{"compound": "gas-phase reaction InMe2(iPr) → InMe2 + iPr", "method": "PBE0-D3(BJ)", "remark": "not checked against measurements", "bond-breaking enthalpy at 298 K [kJ mol⁻¹]": 209.7, "entropy of reaction, ΔS_rxn (T = 298 K, P = 1 bar) [J/(mol K)]": 173}
{"compound": "wurtzite AlN with Mg on 8.33% of the cation sites and Zr on 8.33% of the cation sites", "system": "(0001) film at +2% biaxial strain, one quasi-random Al40Mg4Zr4N48 cell", "method": "DFT (LDA)", "remark": "the same calculation in r2SCAN+rVV10 missed its lab check", "piezoelectric coupling coefficient k_t^2 [%]": 22.2}
{"compound": "elemental silicon (Si)", "system": "defect pair of an antimony substitutional and a chlorine interstitial defect, net magnetization 0 μB (q = +2), 1 μB (q = +1)", "method": "DD-r2SCAN", "remark": "one charge is never the lowest (negative U); the pair isn't bound at some charges; such values missed their lab check", "reorganisation energy λ for q = +2, starting at the q = +1 equilibrium geometry [eV]": 0.30, "Huang–Rhys factor in charge state +2, starting from the geometry of charge state +1": 12, "1D effective phonon energy ħΩ, charge +2, +2/+1 CCD [meV]": 26, "1D effective phonon energy ħΩ, charge +1, +2/+1 CCD [meV]": 17, "free-to-bound emission linewidth at 0 K (hole capture in charge state +1) [eV]": 0.20}
{"compound": "gas-phase ion-pair formation e⁻ + Rh(PMe3) → Rh⁻ + PMe3⁺ + e⁻", "method": "PBE0-D3(BJ)//ωB97X-D3(BJ)", "remark": "not checked against measurements; an atom's spin-orbit lowering may be too small", "thermochemical reaction threshold ΔE(0 K) [eV]": 8.82}
{"compound": "short-circuited metal-insulator-metal stack (metal: Pt(111), insulator: wurtzite ZnO(0001))", "system": "t_FE = 8 cation layers, Pt (fcc) strained to the FE, abrupt interfaces, single domain, P pointing toward higher layer numbers", "method": "r2SCAN+rVV10", "remark": "not checked against measurements", "PDOS of cation plane 7 at the Fermi level [per eV per cation]": 0.011, "PDOS of cation plane 8 at the Fermi level [per eV per cation]": 0.045}
{"compound": "non-crystalline In–Ga–Zn oxide with [In]:[Ga]:[Zn] = 1:3:2", "system": "O atom (bonded to 4 Zn; 3.94 Å from the defect) at an O vacancy holding two H (charge +2; as one H on metal and a hydroxyl; the missing O was bonded to 2 Ga and 1 Zn; nearest metals Ga at 1.9 Å, Ga at 2.0 Å, Zn at 2.9 Å, Ga at 3.3 Å and Ga at 3.3 Å)", "method": "DFT (r2SCAN)", "remark": "not checked against measurements; a learned potential made the glass; without the cell's charged background, about 0.2 eV higher per unit of positive charge; with the core hole its sign may differ", "O 1s BE shift (initial state only) vs. mean O BE of the defect-free film [eV]": 0.09, "ΔE_B(O 1s, initial state) with respect to the same site in the defect-free cell [eV]": 0.36}
{"compound": "non-crystalline In–Ga–Zn oxide with [In]:[Ga]:[Zn] = 1:1:2", "system": "In atom (bonded to 4 O at 2.03 to 2.09 Å), non-defective cell, melt-quench realization 4", "method": "DFT (r2SCAN)", "remark": "such values missed their lab check, which had only other elements; a learned potential made the glass", "quadrupole coupling constant C_Q of ¹¹⁵In [MHz]": 123, "quadrupolar asymmetry parameter η_Q": 0.45}
{"compound": "hydroxylated (101) face of α-cristobalite (SiO2) bearing 4.9 Q³ silanols per nm²", "system": "etch step (*CH2)SiF2(CH3) + HF(g) → *CH3 + SiF3(CH3)(g) (HF breaking the last Si-C back bond), 1.63 nm² surface cell", "method": "HSE06-D3(BJ)//r2SCAN+rVV10 with a ωB97M-V cluster correction", "remark": "not checked against measurements", "initial-state adsorption energy E_ad (negative for binding) [eV]": -0.60, "net energy change from isolated reactants to isolated products [eV]": -1.10, "ΔE (separated reactants → adsorbed products) [eV]": -1.48, "energy required to desorb the volatile reaction product [eV]": 0.38}
{"compound": "non-crystalline In–Ga–Zn oxide with [In]:[Ga]:[Zn] = 5:1:6", "system": "Zn atom (neighbours O at 1.97, 2.00, 2.09 and 2.19 Å; H at 1.82 Å; nearest metal In at 3.02 Å; 1.82 Å from the defect) at an O vacancy holding two H (charge 0; as two H on metals; the missing O was bonded to 1 In and 3 Zn; nearest metals Zn at 1.9 Å, Zn at 1.9 Å, In at 2.1 Å, Zn at 2.2 Å and In at 3.6 Å)", "method": "LAK on r2SCAN geometries", "remark": "such values missed their lab check; a learned potential made the glass", "⁶⁷Zn quadrupole coupling C_Q (eQV_zz/h) [MHz]": 23.8, "quadrupolar asymmetry parameter η_Q": 0.54}
{"compound": "the gas-phase dissociation Re(O)Me → ReMe + O", "method": "r2SCAN-D4//ωB97X-D3(BJ)", "remark": "not checked against measurements; includes a large, rough spin-orbit shift", "D_0 [eV]": 6.94}
{"compound": "non-crystalline In–Ga–Zn oxide with [In]:[Ga]:[Zn] = 2:1:2", "system": "O atom (bonded to 2 In and 2 Zn; 3.92 Å from the defect) at interstitial H (charge +1; as a hydroxyl; nearest metals Ga at 2.4 Å, In at 2.4 Å, In at 2.7 Å, Zn at 2.8 Å and Zn at 3.0 Å)", "method": "LAK on r2SCAN geometries", "remark": "such values missed their lab check; a learned potential made the glass", "¹⁷O C_Q [MHz]": -3.35}
{"compound": "oxygen vacancy complexed with NH in the vicinity of the SiO2/InGaZnO4 interface (both amorphous, model 2)", "system": "z = 1.3 Å into amorphous InGaZnO4, with z = 0 at interface 2", "method": "HISS", "remark": "one site in one model; a lower structure may be missing; the passivant doesn't stay bonded at the defect; includes a wider rearrangement of the stack; an unsure charge correction; not checked against measurements", "energy released on binding a free NH radical with the Fermi level at the top of the amorphous InGaZnO4 valence band [eV]": 5.26}
{"compound": "Al(CH3CH(CH2)CH3)2Cl adsorbed on Al/Rh-terminated RhAl(110)", "method": "rev-vdW-DF2", "remark": "this method missed its lab check on binding energies; an adsorbate has partly split", "G_ads (harmonic), 10 Pa, 200 °C [eV]": -0.71, "G_ads (harmonic), 10 Pa, 300 °C [eV]": -0.41, "G_ads (harmonic), 10 Pa, 400 °C [eV]": -0.11}
{"compound": "Pd5TlP", "space_group": "P4/mmm, no. 123", "system": "at the r2SCAN equilibrium geometry", "method": "LAK", "areal ballistic conductance for transport normal to the (001) plane [×10¹⁵ S/m²]": 0.276, "areal ballistic conductance for transport normal to the (100) plane [×10¹⁵ S/m²]": 0.197, "areal ballistic conductance for transport normal to the (110) plane [×10¹⁵ S/m²]": 0.213, "areal ballistic conductance for transport normal to the (101) plane [×10¹⁵ S/m²]": 0.218, "areal ballistic conductance for transport normal to the (111) plane [×10¹⁵ S/m²]": 0.220}
{"compound": "gas-phase silylation Ru(EtCp)(dmpd) + SiH4 → Ru(EtCp)(SiH3) + Hdmpd", "system": "Hdmpd: 2,4-dimethyl-1,3-pentadiene, dmpd: 2,4-dimethylpentadienyl", "method": "transition-state theory with Eckart tunneling on ωB97M-V//ωB97X-D3(BJ)", "remark": "not checked against measurements; in ωB97M-V at 300 °C it's limited by the products' separation, so only an upper bound", "log10 of the bimolecular rate constant in cm³/(molecule·s) at 100 °C (high-pressure limit)": -35.1, "log10 of the bimolecular rate constant in cm³/(molecule·s) at 200 °C (high-pressure limit)": -28.7, "log10 of the bimolecular rate constant in cm³/(molecule·s) at 300 °C (high-pressure limit)": -24.6, "log10 of the bimolecular rate constant in cm³/(molecule·s) at 400 °C (high-pressure limit)": -21.6}
{"compound": "non-crystalline In–Ga–Zn oxide with [In]:[Ga]:[Zn] = 1:2:1", "system": "Zn atom (bonded to 4 O; 3.77 Å from the defect) at interstitial H (charge +1; as a hydroxyl; nearest metals Ga at 2.5 Å, Ga at 2.5 Å, In at 2.6 Å, Ga at 2.9 Å and Ga at 3.3 Å)", "method": "DFT (r2SCAN)", "remark": "not checked against measurements; a learned potential made the glass; without the cell's charged background, about 0.2 eV higher per unit of positive charge; with the core hole its sign may differ", "Zn 1s BE shift (initial state only) vs. mean Zn BE of the defect-free film [eV]": 0.36, "ΔE_B(Zn 1s, initial state) with respect to the same site in the defect-free cell [eV]": 0.11}
{"compound": "aqueous cleavage of the Si-N bond of SiCl(OH)2-NHSiH3 (a cluster model of nitride with leftover Cl) by water", "system": "3 additional explicit water molecules, pure water, associative mechanism", "method": "PBE0-D3(BJ)/SMD//B3LYP-D4", "remark": "this method missed its lab check", "reactant-complex free energy at 25 °C, referenced to the free reactants [kJ mol⁻¹]": 4.4, "relative Gibbs energy of TS1 (Si-O formation, 25 °C, separated reactants taken as zero) [kJ mol⁻¹]": 44.8, "Gibbs free energy at 25 °C of adduct intermediate Int1 referenced to the infinitely separated reactants [kJ mol⁻¹]": 26.2, "free energy of intermediate 2 (an adduct) with respect to the isolated reactants at 25 °C [kJ mol⁻¹]": 53.7, "ΔG(INT3, adduct) vs. separated reactants at 25 °C [kJ mol⁻¹]": -7.8, "Gibbs free energy change at 25 °C on going from the separated reactants to transition state 4 (breaking of the Si-N bond) [kJ mol⁻¹]": 12.6}
{"compound": "gas-phase dissociative ionization e⁻ + Al(allyl)Me2 → AlMe2⁺ + allyl + 2 e⁻", "method": "B2GP-PLYP-D3(BJ)//ωB97X-D3(BJ)", "remark": "not checked against measurements", "thermochemical reaction threshold ΔE(0 K) [eV]": 8.99}
{"compound": "reaction Ru(acac)2(CO)2* → Ru(acac)(CO)2* + acac* on Ru(0001) precovered with 1.3 acac per nm²", "system": "1.59 nm² cell, acac: acetylacetonate", "method": "RPBE//rev-vdW-DF2", "remark": "the barrier may be too high, as the path starts above the reactants' lowest state; the saddle is mainly another motion than the bond's breaking; the clean surface's value is doubtful", "coverage-induced shift of the transition-state energy from its clean-surface value, both relative to the gas phase [eV]": 0.33}
{"compound": "L21 MgNi2Sn", "system": "(111) surface orientation, in-plane transport direction orthogonal to [10-1], no grain boundaries, purely diffuse surface scattering", "method": "r2SCAN + a Boltzmann size-effect model", "remark": "not checked against measurements; its bulk resistivity comes from a calculation that missed its lab check", "resistivity at 295 K for a film thickness of 5 nm [μΩ·cm]": 17.3, "resistivity at 295 K for a film thickness of 10 nm [μΩ·cm]": 13.1, "resistivity at 295 K for a film thickness of 20 nm [μΩ·cm]": 10.8}
{"compound": "4H-carborundum", "system": "defect pair of aluminum replacing silicon and a hydrogen interstitial defect, 4H polytype, charge 0, Cs symmetry, local vibrational mode: the highest of 4, mainly a stretch of C-H", "method": "DFT (r2SCAN)", "remark": "rough, as the stretch pulls hard on its neighbours", "harmonic wavenumber [1/cm]": 2976, "harmonic wavenumber with deuterium substituted for the hydrogen atom of the defect [1/cm]": 2177, "harmonic frequency with ¹³C replacing one ¹²C atom 1.10 Å from the defect's H [1/cm]": 2969}
{"compound": "interstitially incorporated Ba in amorphous SiO2", "system": "charge state +2, ground-state site in each structural model, averaged over models", "method": "DFT (r2SCAN)", "remark": "a learned potential made the glass", "net atomic charge of Ba from Bader analysis [e]": 1.74, "net magnetic moment (spin) [μ_B]": 0}
{"compound": "gas-phase reaction AlH3 → AlH + H2", "method": "optB88-vdW//PBE0-D3(BJ)", "remark": "the same calculation in ωB97M-V missed its lab check on main-group barriers", "one-step enthalpy of activation, 298 K [kJ mol⁻¹]": 237.0}
{"compound": "Zn-doped monoclinic HfO2 (P21/c) with Zn on 9.38% of cation sites and charge-compensating vacancies on 4.69% of O sites", "system": "stress-free, Hf29Zn3O61 SQS supercell, one configuration", "method": "r2SCAN+rVV10", "remark": "not checked against measurements", "shortest pseudocubic lattice parameter [angstrom]": 5.111, "intermediate pseudocubic lattice parameter [angstrom]": 5.124, "max(a_pc, b_pc, c_pc) [angstrom]": 5.274}